Calculated properties

scalar-relativistic r2SCAN predicts that an isolated pair of neutral Zn and Rh atoms (lowest electronic state found, spin-unrestricted) (remark: spin-contaminated, so the true ground state's may differ) has a number of excess majority-spin electrons at a distance of 2.2 Å of 1. scalar-relativistic PBE0 predicts that an isolated pair of neutral Ba and Hg atoms (lowest electronic state found, spin-unrestricted) (remark: unlike r2SCAN's) has a number of excess majority-spin electrons at a distance of 0.8 Å of 4 and a number of excess majority-spin electrons at a distance of 3 Å of 0.00.